First-principles data

Compound, Space group, System, Functional, Remark, Result, experiment
Ba2YS3, P-3m1, -, PET-OMAD-S (machine-learned potential), -, elastic tensor component C44 49.04 GPa; isotropic Poisson ratio (VRH) 0.267; isotropic aggregate VP 4.731 km s⁻¹; polycrystalline shear wave velocity 2.666 km s⁻¹; Debye temperature from elastic constants 294.6 K, -
CsRbH2Cl4, I422, "(100) surface, 7.2 Å film", HISS+SOC, -, calculated Eg (direct) 7.025 eV, -
In₆ZrMg, "P4/mmm, tetragonal", "Cu substitutional on Mg, substituted fraction x = 1/4", MACE-MPA-0 (machine-learned potential), -, energy of substitution 0.75 eV, -
In4AlGaAs4Sb2, C2/m, -, PBEsol, -, average volume per atom 22.7 A^3/atom, -
Cu₄Au₅, "I4/mmm, tetragonal", -, SevenNet-0 (machine-learned potential), without LO-TO splitting, highest phonon wavenumber at q = 0 (without LO–TO splitting) 155 cm⁻¹, -
ZnSeF, "C2, monoclinic", "(100)-oriented surface, 17.0 Å thick film", r²SCAN, -, VBM depth below vacuum 6.02 eV, -
VHf₂N₃, "P3̄m1, trigonal", "Ta substitutional on vanadium, substituted fraction x = 1/4", HSE12s, doubtful, D(E) averaged from about 0.4 eV below to about 0.4 eV above EF 0.292 states/eV per atom, -
AgFeKF₆, "C2, monoclinic", "(100)-oriented surface, 11.8 Å thick film", r²SCAN, -, surface energy 0.38 J/m^2, -
VMgO₃, "Cmcm, orthorhombic", "As substitutional on vanadium, substituted fraction x = 1/6", HSE06, -, calculated energy gap between occupied and unoccupied states 1.796 eV; net μ_spin per cell 4 μB; highest spin moment of any atom 0.783 μB, -
MoWSeTe₃, -, "neutral Te vacancy (site 1 of 3) in a sheet, 36-atom simulation cell", PBEsol, -, calculated max. energy gap near EF 0.895 eV; calculated energy gap between occupied and unoccupied states 0.895 eV, -
Ru₅Sc₆Ge, "Immm, orthorhombic", "neutral Sc-on-Ru antisite defect (site 2 of 3), 24-atom host supercell, chemical potentials taken from the elemental phases", HSE06, doubtful: it includes the strain energy of another functional's geometry, defect formation energy 2.04 eV, -
Ni2AgTe3, P-3m1, "neutral Ag vacancy, 36-atom cell, from the pure elements", PBEsol, -, defect formation energy 0.42 eV, -
YAg8Al4, C2/m, "Tl substituting for Al, 1 in 8", HSE06, -, D(E) averaged from about 0.4 eV below to about 0.4 eV above EF 0.286 states/eV per atom, -
Sc₂PBi, "P6₃/mmc, hexagonal", "As substitutional on Bi, substituted fraction x = 1/8", PET-OMat-S (machine-learned potential), -, energy of substitution -0.81 eV, -
Rh₃Pu, "Pm3̄m, cubic", "(111)-oriented surface, 9.1 Å thick film", HISS, -, calculated VBM–CBM gap 0.00 eV, "bulk Rh3Pu (AuCu3 type, Pm-3m): band gap 0 eV (metallic, no gap)"
Al₅As₂Sb₃, "R3m, rhombohedral", "(112̄0)-oriented surface, 4.2 Å thick film", HISS, -, calculated VBM–CBM gap 2.46 eV, -
Ag₂ZrHf, "P4mm, tetragonal", -, v2-sregTM, -, D(E) averaged from about 0.2 eV below to about 0.2 eV above EF 0.558 states/eV per atom; avg. Fermi velocity vF 4.536 10⁵ m/s, -
Ba2Pt2In, C2/c, "(010) surface, 12.4 Å film", PET-MAD-S 1.6 (machine-learned potential), -, surface energy 0.82 J/m^2, -
ZnSnSe₂, "Pmmn, orthorhombic", "neutral H interstitial defect, 32-atom host supercell, chemical potentials taken from the elemental phases", vdW-DF-C09, doubtful: it includes the strain energy of another functional's geometry, defect formation energy 1.28 eV, -
AlRu₂Ce₂, -, "(010) slab, around 10 angstroms thick, outermost cerium swapped out for lutetium", LDA, "doubtful: the cells may differ in a second way, such as a distortion that only some of them made, so their differences needn't come from the stated change", WF 3.28 eV, -
InGa3As3Sb, R3m, "neutral Sb vacancy, 32-atom cell, from the pure elements", LDA, doubtful: it includes the strain energy of another functional's geometry, defect formation energy 1.08 eV, -
Sc₃GeN₂, "P6₃/mmc, hexagonal", "C substitutional on N, substituted fraction x = 1/12", r²SCAN, -, lattice parameter a 3.231 Å; c-axis length 18.76 Å; average of the 6 shortest interatomic distances from the doping site 2.259 Å; ΔV_atom/V_atom 1.052 %, -
HfZnN₂, "R3̄m, rhombohedral", "(112̄0)-oriented surface, 5.0 Å thick film", vdW-DF3-opt1, -, VBM depth below vacuum 4.22 eV, -
WTl₂Cl₄Br₂, "C2/m, monoclinic", "neutral Tl vacancy, 36-atom host supercell, chemical potentials taken from the elemental phases", PBEsol, -, defect formation energy 0.56 eV, -
GaPd₅Pt₆, "Immm, orthorhombic", "(001)-oriented surface, 11.7 Å thick film", LDA, -, WF 5.55 eV, -
aluminum trichloride, "R3̄, rhombohedral", -, optB88-vdW, doubtful, hole eff. mass (directional harmonic avg.) 2.975 m₀, -
orthorhombic FeLuO₃, "Pnma, orthorhombic", "(100)-oriented surface, 5.5 Å thick film", r²SCAN, -, VBM depth below vacuum 4.77 eV, -
NiCdRb₂F₆, "Fm3̄m, cubic", "neutral F vacancy, 30-atom simulation cell", r2SCAN+rVV10, not the ground state, net μ_spin per cell 5 μB; highest spin moment of any atom 1.743 μB, -
Sn₂Si₄C₃Ge₃, "P1, triclinic", "neutral Sn-on-Ge antisite defect (next to 3 Si and 1 Sn), 24-atom simulation cell", r²SCAN, -, average displacement of first-nearest-neighbor atoms away from the defect site 0.127 Å; maximum host-atom displacement 0.133 Å, -
ZnAgYLa, "F4̄3m, cubic", "(110)-oriented surface, 7.7 Å thick film", r2SCAN+SOC, -, WF 3.14 eV, -
NaKRbSb, "F4̄3m, cubic", -, HSE06, -, CBM effective mass 0.12 m₀, -
WTa₂Zr₂C₅, "C2/m, monoclinic", "(100)-oriented surface, 18.4 Å thick film", PBEsol, -, D(E) averaged from about 0.2 eV below to about 0.2 eV above EF 0.309 states/eV per atom, -